DFT results

With r2SCAN, we obtain for S on O's site next to interstitial O in beta-Ga2O3 (C2/m) (charge 0, at a 3-fold site of O, Cs symmetry, local vibrational mode: the only one, shared by the defect's O and S) (remark: its lab check passed, but had no case like this) a Δω_harm (³²S → ³⁴S, defect S atom) of -7.5 cm⁻¹ and a harmonic ¹⁶O → ¹⁸O isotope shift for the defect O atom of -40.7 cm⁻¹.
With r²SCAN+rVV10, we obtain for NH2 adsorbed on 4H-SiC(000-1), with one H on each top C atom (coverage 1.02 per nm², intact) (remark: at best metastable, as a reacted form is lower in r2SCAN+rVV10; a bond of the surface opens) a shortest N(adsorbate)-Si(surface) bond length of 1.76 Å and a largest change in N-H bond length on adsorption of -0.013 Å.
Calculations on the reaction Hf(MeCp)2(CH3)* → Hf(MeCp)2* + CH3* on Si-terminated HfSi(210) (axes b < c < a) with optB88-vdW//rev-vdW-DF2 (remark: this method puts whole depositions too far uphill) yield a reaction energy relative to isolated adsorbed species, without coadsorbate interactions of 0.76 eV.
With HSE06 on r²SCAN geometries, we obtain for an O atom (bonded to 2 In, 1 Ga and 1 Zn at 1.89 to 2.32 Å) in amorphous InGaZnO_x (In/Ga/Zn molar ratio 2/3/1) (quenched structure 7, no defects) (remark: such values missed their lab check; a learned potential made the glass) a ¹⁷O C_Q of 3.58 MHz.
With rev-vdW-DF2//r²SCAN+rVV10, we obtain for the reaction Si-O-H* + Zr(NMe2)4 → Si-O-Zr(NMe2)3* + HNMe2 (next cycle's ligand exchange; following O-H* + SiCl4 → O-SiCl3* + HCl and then O-SiCl3* + H2O → O-SiCl2(OH)* + HCl and then O-SiCl2(OH)* + H2O → O-SiCl(OH)2* + HCl and then O-SiCl(OH)2* + H2O → O-Si(OH)3* + HCl; the grafted Si is bonded to one O of the surface) on α-cristobalite SiO2(101) with 4.9 single silanols per nm² (1.63 nm² cell) (remark: r2SCAN+rVV10 missed its lab check on barriers; no saddle was found; the barrier from the intact adsorbed state is unknown) an overall barrier for reaction and desorption, taken as the largest uphill energy difference from any earlier to any later state of 0.65 eV.
With HSE06-D3(BJ)//r²SCAN+rVV10, we obtain for the reaction Cu(NH2)2* → Cu vacancy + Cu(NH2)2(g) at a top Cu atom (originally bonded to 4 Cl) on CuCl2(001) slab (lateral cell area of 1.67 nm²) (remark: not checked against measurements; a lower magnetic state may exist; another spin state is close in energy; its electronic state is in doubt) a desorption energy of the volatile etch product of 3.84 eV.
With r2SCAN, we obtain for Ta on La's site in rhombohedral LaAlO3 (R-3c) a minimum Ta–O interatomic distance in charge state +2 of 2.02 Å, a magnitude of the Ta displacement from its lattice site for defect charge +2 of 0.57 Å, a minimum Ta–O interatomic distance in charge state +1 of 2.07 Å, a magnitude of the Ta displacement from its lattice site for defect charge +1 of 0.81 Å, a minimum Ta–O interatomic distance in charge state 0 of 2.10 Å and a magnitude of the Ta displacement from its lattice site for defect charge 0 of 0.79 Å.
With RPBE on rescaled rev-vdW-DF2 geometries, we obtain for a layer of atomic N on the Rh(100) surface (θ_N = 5.2 atoms/nm²) (remark: the same calculation in rev-vdW-DF2 missed its lab check on pure metals) a mean E_ads per N from NH3(g) with release of 3/2 H2(g), negative for exothermic adsorption of 0.76 eV.
With r²SCAN+rVV10, we obtain for gadolinium-doped HfO2 in the polar Pca2_1 phase, Gd on 6.25% of cation sites with compensating V_O on 1.56% of O sites (in-plane cell vectors of the polar phase's (001) plane scaled by -3% biaxial strain, own orientation of lowest energy, one special quasi-random Hf30Gd2O63 cell) (remark: not checked against measurements) a smallest pseudocubic lattice constant of 4.885 Å, an intermediate-length cell edge in the pseudocubic setting of 5.093 Å and a long-axis lattice parameter of the pseudocubic cell of 5.310 Å.
With HSE06 on r²SCAN geometries, we obtain for an O atom (bonded to 2 In and 2 Zn at 2.06 to 2.17 Å) in amorphous InGaZnO_x (In/Ga/Zn molar ratio 5/1/6) (quenched structure 6, no defects) (remark: such values missed their lab check; a learned potential made the glass) a ¹⁷O C_Q of -2.08 MHz.
With r2SCAN, we obtain for an O atom (neighbours Ga at 1.94 Å (which has 5 O), Zn at 2.14 Å (5 O), In at 2.17 Å (5 O), In at 2.49 Å (3 O); 3.24 Å from the defect) at an O vacancy with one H 2.7 Å away (charge 0; as H on metal; the missing O was bonded to 1 In, 1 Ga and 1 Zn; the metals nearest to the vacant site are In at 2.0 Å, Zn at 2.1 Å, Zn at 2.3 Å, Zn at 3.1 Å and In at 3.2 Å) in InGaZnO4 with an amorphous structure (remark: a learned potential made the glass; the structure isn't a minimum in HSE06; it may ionize in a larger cell; this form is never the stable one in HSE06) a s-channel spin population in the atom's projector augmented-wave sphere of 0.004 electrons and a p-projected spin density integrated over the atomic PAW sphere of 0.031 electrons.
With ωB97M-V/SMD//B3LYP-D4, we obtain for the Si-Si bond-breaking attack of HF2⁻(aq) on the SiH2(SiH3)-SiH3 cluster model of silicon (no explicit water beyond the model, etchant concentration 1 mol·L⁻¹, associative mechanism) (remark: this method missed its lab check; the change with temperature is unreliable; with so few waters the barrier may be far off) a largest free energy barrier at 80 °C measured from the reactants or any preceding minimum of 79.5 kJ mol⁻¹ and a decadic logarithm of the Eyring–Polanyi rate per bond in s⁻¹ at 80 °C with etchant at 1 mol dm⁻³ of 1.1.